[DFT-LDA] zinc blende AlN with Ca on 8.33% of the cation sites and Ti on 8.33% of the cation sites, stress-free, one quasi-random Al40Ca4Ti4N48 cell (remark: the same calculation in HSE06 missed its lab check): computed energy gap (counting any defect levels) = 1.62 eV
[HSE06 on r2SCAN+rVV10 geometries] Y,Ta-codoped polar orthorhombic Hf0.5Zr0.5O2 (Pca2₁) with 3.12% Y and 3.12% Ta on the cation sites, σ = 0, Hf15Zr15YTaO64 SQS (one configuration), homogeneous P reversal through Pbcm, O anions traversing the metal planes: computed energy gap (at the transition state) = 5.33 eV